First-principles data

crystalline Ni gate on a-HfSiO4, with 4.5 O/nm² at the interface / r2SCAN (remark: a learned potential made the glass; this method failed its lab check) / effective work function 6.075 eV